Calculated properties

formula & space group & theory & result \\
\hline
Y$_{2}$RhGeSi & #12 & r2SCAN meta-GGA & abs. cross section per particle volume (small sphere in water, 400–700 nm) 16 μm²/μm³; abs. cross section per particle volume (small sphere in water, 700–1350 nm) 6.5 μm²/μm³ \\
Tl$_{2}$ZnPdF$_{6}$ & #123 & r2SCAN meta-GGA & electron density-of-states effective mass 17 m0; effective density of states in the conduction band at 300 K 1.8e+21 cm^-3; energy separation to the next conduction band of the same spin 0.08 eV; effective mass of a hole (m*$_{h}$) 0.79 m0; valence-band density-of-states effective mass 3.0 m0; effective valence band density of states (300 K) 1.3e+20 cm^-3 \\